Computed values

We ran PET-MAD-S 1.6 (machine-learned potential) on HfZrTi$_2$Si$_2$Ge$_2$ (No. 6) (1 + 1 superlattice) and found that its VRH shear modulus G is 79.69 GPa, its Young's modulus (Voigt–Reuss–Hill average) is 197.5 GPa, its max. Γ phonon freq. (computed cell) is 413.2 cm^-1, its Poisson's ratio (Hill) is 0.239, its aggregate compressional wave velocity V$_P$ is 5.741 km s⁻¹ and its polycrystalline shear wave velocity is 3.361 km s⁻¹.
We ran PET-OMAD-S (machine-learned potential) on NaAgAuAs (No. 12) (2 + 2 superlattice) (remark: doubtful: it relaxed to a cell whose proportions differ from the given one's by over 8%) and found that its volume per atom is 19.5 Å³ per atom.
When TaWN$_2$ (No. 187) is calculated with r²SCAN, the average DOS within approximately ±0.4 eV of the Fermi level is 0.391 states/eV per atom.
We ran PBEsol on CdHgS$_2$ (No. 29) (2 + 2 superlattice) and found that its m$_h$* (harmonic average over directions) is 0.133 m_e.
When a 2D sheet of GaTe (two layers, parallel, Te over Ga) is calculated with PBE+D3(BJ) (remark: doubtful), the CBM depth below vacuum is 4.00 eV.
When MoWS$_2$Se$_2$ (No. 187) (1 + 1 superlattice) is calculated with LDA, the electron band mass is 0.62 m_e.
When Co$_2$Pd$_2$GeSi$_3$ (No. 6) is calculated with PBEsol, the average DOS within approximately ±0.4 eV of the Fermi level is 0.315 states/eV per atom.
When TaVCo$_6$ (No. 67) (2 + 2 superlattice) is calculated with MACE-MPA-0 (machine-learned potential), the volume per atom is 11.8 Å³ per atom.
When Mn$_2$S$_2$TeSe (No. 10) (2 + 2 superlattice) is calculated with LDA (VWN), the magnetic moment is 0.88 μB/atom.
When Tl$_2$Al$_2$SSe$_3$ (No. 156) is calculated with PET-OMAD-S+D3(BJ) (machine-learned potential), the elastic stiffness coefficient c$_{44}$ is 13.84 GPa and the max. Γ phonon freq. (computed cell) is 368.8 cm^-1.
We ran PBE on Ti$_4$Si$_3$Ge (No. 47) (remark: doubtful: it includes the strain energy of another functional's geometry) and found that its formation enthalpy is -0.50 eV/atom.
We ran PBE on ZrNbCN (No. 99) (4 + 4 superlattice) and found that its calculated electronic band gap is 0.00 eV.